Computed values

* Ca3InSn3 in P-1: r2SCAN+rVV10 total magnetic moment per atom 0.00 μ_B/atom
* ZrTaS4 in P2/m: r2SCAN+D4 total magnetic moment per atom 0.00 μ_B/atom
* Cu18Sc17SbO36 in P-3m1: r2SCANh total magnetic moment per atom 0.00 μ_B/atom
* Sn6GeO8 in F-43m: r2SCAN total magnetic moment per atom 0.00 μ_B/atom
* W2AlB2 in Cmmm: r2SCAN total magnetic moment per atom 0.00 μ_B/atom
* hcp Sc: r2SCAN+rVV10 total magnetic moment per atom 0.68 μ_B/atom
* URu2Zn in P4/mmm: PBEsol total magnetic moment per atom 0.00 μ_B/atom
* Pt3Ga7 in Im-3m: r2SCAN total magnetic moment per atom 0.00 μ_B/atom
* K3LiPtO4 in C2/c: HSE06 (remark: the magnetic order is undecided) total magnetic moment per atom 0.00 μ_B/atom
* GdCdPb2 in P4/mmm: r2SCAN total magnetic moment per atom 0.00 μ_B/atom
* LaP3O9 in C2221: r2SCAN+rVV10 total magnetic moment per atom 0.00 μ_B/atom
* MgZnNiTi3O9 in P3: r2SCAN+U (remark: the magnetic order is undecided) total magnetic moment per atom 0.00 μ_B/atom
* TiNb2Te6 in C2/m: rev-vdW-DF2 total magnetic moment per atom 0.00 μ_B/atom
* PbInTe2 in R-3m: r2SCAN+rVV10 total magnetic moment per atom 0.00 μ_B/atom
* Ag16Mg7CdO32 in I-4: r2SCAN total magnetic moment per atom 0.00 μ_B/atom
* SmCu2Si2 in I4/mmm: r2SCAN (remark: 4f moments left out) total magnetic moment per atom 0.00 μ_B/atom
* SmNi3Zn9 in C2/m: r2SCAN (remark: 4f moments left out) total magnetic moment per atom 0.00 μ_B/atom
* Nb5Al2C3 in R-3m: r2SCAN total magnetic moment per atom 0.00 μ_B/atom
* CsIr2O6 in Fd-3m: PBEsol total magnetic moment per atom 0.07 μ_B/atom
* Ba8SrAu4RuO16 in Cm: r2SCAN (remark: the magnetic order is undecided) total magnetic moment per atom 0.07 μ_B/atom
* Cu2ZnSnTeSe3 in Cm: r2SCAN total magnetic moment per atom 0.00 μ_B/atom
* BaRu2P2 in I4/mmm: r2SCAN total magnetic moment per atom 0.00 μ_B/atom
* LiNi2Ga in I4/mmm: r2SCAN total magnetic moment per atom 0.00 μ_B/atom
* SrLa7Ti8Sb8O48 in C2: r2SCANh (remark: the magnetic order is undecided) total magnetic moment per atom 0.01 μ_B/atom